* hexagonal La6 Rh1 Sn2 (10-10) (P-62m), 14.7-Å-thick slab: BLYP (remark: doubtful: it includes the strain energy of another functional's geometry) surface energy 0.6 J/m2
* tetragonal Ge2 Nb1 Ni1 (100) (P4/nmm), 11.0-Å-thick slab: PBEsol surface energy 2.1 J/m2
* imiterite Ag2HgS2 (100), 11.6-Å-thick slab: HSE06 surface energy 0.3 J/m2
* rhombohedral Mg2 Pb3 S4 Se1 (11-20) (R-3m), 8.0-Å-thick slab: r2SCAN (remark: doubtful: the cells may differ in a second way, such as a distortion that only some of them made, so their differences needn't come from the stated change) surface energy 0.3 J/m2
* trigonal Pd7 Pt2 (11-20) (P-31m), 9.5-Å-thick slab: PBEsol surface energy 2.0 J/m2
* NbGe2 (P6422), (0001) surface, 11.3 Å film: HSE06 (remark: doubtful: it includes the strain energy of another functional's geometry) surface energy 2.1 J/m2
* TaFeRhZn (F-43m), (110) surface, 10.6 Å film: vdW-DF (remark: doubtful: it includes the strain energy of another functional's geometry) surface energy 2.1 J/m2
* hexagonal Al1 Mg1 Y1 (10-10) (P-62m), 6.3-Å-thick slab: HSE12s (remark: doubtful: it includes the strain energy of another functional's geometry) surface energy 1.4 J/m2
* rhombohedral Cr1 V4 (10-11) (R-3m), 6.9-Å-thick slab: r2SCAN surface energy 3.1 J/m2
* monoclinic Al1 Au8 Pd2 (100) (C2/m), 20.7-Å-thick slab: r2SCAN surface energy 1.3 J/m2
* cubic Bi2 Ni1 (110) (Pa-3), 9.2-Å-thick slab: HISS (remark: doubtful: it includes the strain energy of another functional's geometry) surface energy 0.6 J/m2
* monoclinic F1 La2 N1 Se1 (110) (C2/m), 15.1-Å-thick slab: HSE06 surface energy 0.8 J/m2
* orthorhombic Al1 Se2 Y4 (010) (Cmcm), 13.2-Å-thick slab: r2SCAN+SOC (remark: doubtful: it includes the strain energy of another functional's geometry) surface energy 1.0 J/m2
* Mn4GeS8 (F-43m), (001) surface, 9.3 Å film: HSE06 (remark: doubtful: it includes the strain energy of another functional's geometry) surface energy 0.0 J/m2
* trigonal Al2 B3 Ga1 N6 (10-10) (P31m), 8.6-Å-thick slab: PBEsol surface energy 1.0 J/m2
* orthorhombic Ge2 Ni1 Ru1 Ti2 (100) (Pmn21), 7.6-Å-thick slab: PBEsol surface energy 2.3 J/m2
* Mg2Cd2ZnS5 (Imm2), (100) surface, 4.0 Å film: r2SCAN surface energy 0.5 J/m2
* Ca3Ga2Ge4 (C2/m), (010) surface, 6.1 Å film: PBEsol surface energy 0.9 J/m2
* rhombohedral C1 Pd2 V2 (10-11) (R-3m), 9.8-Å-thick slab: r2SCAN surface energy 2.0 J/m2
* tetragonal As1 Ba1 Ca1 F1 (101) (P4/nmm), 8.4-Å-thick slab: PBEsol+D3(BJ) (remark: doubtful: it includes the strain energy of another functional's geometry) surface energy 0.8 J/m2
* Cd3HgS2Te2 (P3m1), (11-20) surface, 6.5 Å film: r2SCAN+D3(BJ) (remark: doubtful: it includes the strain energy of another functional's geometry) surface energy 0.3 J/m2
* RbKCdO2 (I4mm), (110) surface, 11.3 Å film: WC (remark: doubtful: it includes the strain energy of another functional's geometry) surface energy 0.2 J/m2
* GdBiO4 (P21/c), (001) surface, 11.6 Å film: PBEsol surface energy 1.1 J/m2
* orthorhombic antiperovskite Ba3SiO (001), 3.7-Å-thick slab: PBEsol surface energy 0.5 J/m2